Computed values

gadolinium iridium silicide (GdIrSi) (space group P2₁3) by DFT (r2SCAN) -> crystallographic density Dx 10.27 g/cm³, energy relative to competing phases 30 meV/atom, E_coh 6.31 eV atom⁻¹, DOS at EF 0.25 per eV per atom
rhodium tantalum molybdenum oxide (RhTaMoO₇) (space group P1), no spin by r2SCAN+rVV10 -> crystallographic density Dx 7.28 g/cm³, E_coh 6.17 eV atom⁻¹
manganese tungsten nitride (Mn₁₁W₃N₁₄) (space group C2) by DFT (r2SCAN) -> crystallographic density Dx 6.57 g/cm³, energy relative to competing phases 12 meV/atom, E_coh 5.11 eV atom⁻¹, DOS at EF 0.25 per eV per atom
FeBSe₃ (space group C2/m) by r2SCAN+rVV10 -> crystallographic density Dx 4.54 g/cm³, energy relative to competing phases 140 meV/atom, E_coh 4.03 eV atom⁻¹, DOS at EF 0.14 per eV per atom
GeSiSe₄ (space group P2₁) by r2SCAN+rVV10 -> crystallographic density Dx 4.24 g/cm³, energy relative to competing phases 5 meV/atom, E_coh 3.68 eV atom⁻¹
Mn2Pd (space group Immm) by DFT (r2SCAN) -> crystallographic density Dx 8.12 g/cm³, E_coh 3.87 eV atom⁻¹, DOS at EF 0.591 per eV per atom
rhodium arsenide (Rh₃As₁₃) (space group R3̄), no spin by r2SCAN+rVV10 -> crystallographic density Dx 6.67 g/cm³, E_coh 3.85 eV atom⁻¹
Bi2CoO4 (space group Fddd) by DFT (r2SCAN) -> crystallographic density Dx 8.44 g/cm³, energy relative to competing phases 162 meV/atom, E_coh 4.06 eV atom⁻¹
nickel scandium selenide (NiSc₂Se₅) (space group Cm) by r2SCAN+rVV10 -> crystallographic density Dx 5.26 g/cm³, energy relative to competing phases 69 meV/atom, E_coh 4.65 eV atom⁻¹, DOS at EF 0.19 per eV per atom
Ir3SbO8 (space group Immm) by DFT (r2SCAN) -> crystallographic density Dx 10.44 g/cm³, E_coh 4.95 eV atom⁻¹, DOS at EF 0.245 per eV per atom
BeGe₂P₂ (space group P1) by r2SCAN+rVV10 -> crystallographic density Dx 3.91 g/cm³, energy relative to competing phases 47 meV/atom, E_coh 4.05 eV atom⁻¹
Y2MoN3 (space group C2/m) by DFT (r2SCAN) -> crystallographic density Dx 6.46 g/cm³, energy relative to competing phases 94 meV/atom, E_coh 6.14 eV atom⁻¹, DOS at EF 0.10 per eV per atom
barium nickel aluminum nitride (Ba₂NiAlN₃) (space group P2₁/c) by DFT (r2SCAN) -> crystallographic density Dx 5.21 g/cm³, energy relative to competing phases 34 meV/atom, E_coh 4.70 eV atom⁻¹
K3BaBi4MnFe7O20 (space group Pmm2) by DFT (r2SCAN) -> crystallographic density Dx 6.56 g/cm³, energy relative to competing phases 36 meV/atom, E_coh 4.66 eV atom⁻¹
V2FeIr (space group Immm) by DFT (r2SCAN) -> crystallographic density Dx 11.14 g/cm³, energy relative to competing phases 172 meV/atom, E_coh 5.55 eV atom⁻¹, DOS at EF 0.90 per eV per atom
nickel indium ruthenium oxide (Ni₂InRuO₆) (space group R3) by r2SCAN+U -> crystallographic density Dx 6.62 g/cm³, energy relative to competing phases 32 meV/atom